Calculated properties

tetragonal Sc2TiNi9 in No. 123 | DFT-r2SCAN | mean atoms-in-molecules (AIM) charge on Sc 1.50 e | mean atoms-in-molecules (AIM) charge on Ti 1.45 e | mean atoms-in-molecules (AIM) charge on Ni -0.49 e
orthorhombic Mg3Sn5 in No. 65 | DFT-r2SCAN | ω_p 6.99 eV | RMS Fermi velocity 10.4 ×10⁵ m/s | ρ_0λ product 11.3 ×10⁻¹⁶ Ω m² | minimum plasma energy ħω_p 6.30 eV | largest principal plasma frequency 7.41 eV | ρ × λ (best axis) 10.2 ×10⁻¹⁶ Ω m²
tetragonal FeNi2ZnC in No. 123 | DFT-r2SCAN | 3d-projected local density of states at the Fermi level per eV per iron atom 0.30 | 3d-projected local density of states at the Fermi level per eV per nickel atom 0.49 | 3d-projected local density of states at the Fermi level per eV per zinc atom 0.004 | 2p-projected local density of states at the Fermi level per eV per carbon atom 0.24
tetragonal Dy5Ni2Sb in No. 140 | DFT-r2SCAN | optical dielectric constant (real part, 633 nm) -2.1 | optical dielectric constant (imaginary part, 633 nm) 17
triclinic CaCr2(PO4)2 in No. 2 | r²SCAN+U | ∂E_g/∂p -28.6 meV/GPa | calculated hydrostatic deformation potential of the gap (dE_g/dlnV) 2.25 eV | calculated hydrostatic deformation potential of the lowest direct gap (dE/d ln V) 2.26 eV | d ln μ/d ln V of the magnetic moment μ 0.10 | incompressibility K 78.8 GPa
orthorhombic Hf4AgAuN2 in No. 38 | DFT-r2SCAN | electric field gradient V_zz at Ag 12.5 ×10²¹ V/m² | EFG asymmetry (Ag) 0.07
trigonal AcCrPoO6 in No. 163 | DFT-r2SCAN | electric field gradient V_zz at Po 8.88 ×10²¹ V/m² | EFG asymmetry (Po) 0.26 | electric field gradient V_zz at O 9.70 ×10²¹ V/m² | EFG asymmetry (O) 0.57 | modulus of the oxygen nuclear quadrupole coupling e²Qq/h 6.01 MHz | highest NQR transition frequency for O 1.71 MHz
monoclinic BaBeUS4 in No. 11 | DFT-r2SCAN | electron effective mass m_n* (density of states) 5.9 m_0 | effective conduction band density of states (300 K) 3.6e+20 per cm³ | energy separation to the next conduction band of the same spin 0.03 eV | separation between the spin-up and spin-down conduction band minima 0.76 eV | hole mass 4.0 m_0 | effective hole mass for density of states calculations 3.5 m_0
tetragonal Y2TiZnAs2O2 in No. 115 | DFT-r2SCAN | first-neighbor distance r(Y–O) 2.25 angstrom | first-neighbor distance r(Ti–As) 2.55 angstrom | first-neighbor distance r(Zn–As) 2.55 angstrom
cubic NaNpF6 in No. 225 | DFT-r2SCAN | first-neighbor distance r(Np–F) 2.07 angstrom | first-neighbor distance r(Na–F) 2.28 angstrom
monoclinic Li2EuGeO2S2 in No. 5 | r²SCAN shifted to the HSE06 gap | photon energy hν at the 1 per micron onset of direct absorption 2.83 eV | calculated absorption onset relative to the band gap 0.11 eV | photon energy hν at the 10 per micron onset of direct absorption 3.14 eV | coefficient of direct absorption for 589 nm light 0.00 per μm | ideal PCE at 0.5 μm absorber thickness (direct transitions only) 6.5 %
orthorhombic Ca2Cu5Au5 in No. 47 | DFT-r2SCAN | total DOS at the Fermi energy calculated with SOC 0.35 per eV per atom
rhombohedral CrSnS2 in No. 166 | DFT-r2SCAN | 11 component of the elastic stiffness tensor in Voigt notation 107 GPa | 12 component of the elastic stiffness tensor in Voigt notation 38.3 GPa | 13 component of the elastic stiffness tensor in Voigt notation 36.2 GPa | 33 component of the elastic stiffness tensor in Voigt notation 192 GPa | 44 component of the elastic stiffness tensor in Voigt notation 14.5 GPa | 14 component of the elastic stiffness tensor in Voigt notation 0.6 GPa
monoclinic SrRh2(SeO3)4 in No. 10 | DFT-r2SCAN | 46 component of the elastic stiffness tensor in Voigt notation -0.6 GPa
trigonal CaInPuCl6 in No. 163 | r²SCAN+U | E_form -2.19 eV per atom
monoclinic Gd4NCl5 in No. 12 | DFT-r2SCAN | number of electrons in occupied 3p states per Cl atom 5.3 | occupied Cl 3p band center relative to the valence band maximum -6.12 eV
orthorhombic K2BaHgBi2 in No. 26 | r²SCAN+rVV10 | E_form -0.68 eV per atom
orthorhombic PtAu5 in No. 65 | DFT-r2SCAN | E_form 0.03 eV per atom
rhombohedral CaMgCu2 in No. 166 | DFT-r2SCAN | volume 20.7 Å³/atom
La3TeO7 in Cmcm | DFT-r2SCAN | number of electrons in occupied 5d states per La atom 1.1 | E_F-referenced center of mass of the occupied La 5d partial DOS -4.36 eV | number of electrons in occupied 4f states per La atom 0.2 | E_F-referenced center of mass of the occupied La 4f partial DOS -3.39 eV | number of electrons in occupied 5s states per Te atom 1.2 | E_F-referenced center of mass of the occupied Te 5s partial DOS -9.77 eV
K2Cu3Ge5O14 in P-1 | r²SCAN+U | mean atoms-in-molecules (AIM) charge on K 0.89 e | mean atoms-in-molecules (AIM) charge on Cu 1.24 e | mean atoms-in-molecules (AIM) charge on Ge 2.48 e | mean atoms-in-molecules (AIM) charge on O -1.28 e
orthorhombic NaCdPO4 (sodium cadmium orthophosphate) in No. 62 | DFT-r2SCAN | electron effective mass m_n* (density of states) 0.45 m_0 | effective conduction band density of states (300 K) 7.5e+18 per cm³ | E_CB2 − E_CB1 1.31 eV | hole mass 4.2 m_0 | effective hole mass for density of states calculations 6.7 m_0 | VB effective density of states at room temperature 4.4e+20 per cm³
tetragonal Sc3TaRu4 in No. 139 | DFT-r2SCAN | bulk modulus B_0 183 GPa
trigonal Cs2RhAgH6 in No. 164 | DFT-r2SCAN | number of electrons in occupied 5p states per Cs atom 6.0 | occupied Cs 5p band center relative to the valence band maximum -8.12 eV | number of electrons in occupied 4d states per Rh atom 8.4 | occupied Rh 4d band center relative to the valence band maximum -1.56 eV | number of electrons in occupied 4d states per Ag atom 9.9 | occupied Ag 4d band center relative to the valence band maximum -2.65 eV
cubic Mn7Co in No. 229 | DFT-r2SCAN | J_s 0.60 T | P(E_F) 19 %
tetragonal InNb4O5F in No. 123 | DFT-r2SCAN | interband ε_2 at 3 eV 10 | interband ε_2 at 5 eV 8.1
Sc4Co3Al16 in P4/mmm | DFT-r2SCAN | mean atoms-in-molecules (AIM) charge on Sc 1.36 e | mean atoms-in-molecules (AIM) charge on Co -3.99 e | mean atoms-in-molecules (AIM) charge on Al 0.41 e
trigonal CoRhTeO6 in No. 163 | r²SCAN+U | volume 11.0 Å³/atom
C20H32CoN10O8 in P-1 | r²SCAN+rVV10 | splitting between the top valence band and the next same-spin band 0.06 eV | energy separation between the spin-up and spin-down valence-band maxima 0.23 eV
monoclinic SrHgBe2F8 in No. 12 | r²SCAN+SOC | r2SCAN+SOC band gap 4.03 eV
trigonal LaPdSbO6 in No. 149 | r²SCAN shifted to the HSE06 gap | photon energy hν at the 1 per micron onset of direct absorption 3.70 eV | calculated absorption onset relative to the band gap 0.15 eV | photon energy hν at the 10 per micron onset of direct absorption 3.96 eV | coefficient of direct absorption for 589 nm light 0.00 per μm | ideal PCE at 0.5 μm absorber thickness (direct transitions only) 0.7 %
orthorhombic La3IrAu in No. 63 | DFT-r2SCAN | hyperbolic bandwidth 0.00 eV | average interband ε₂ between 800 and 2500 nm 42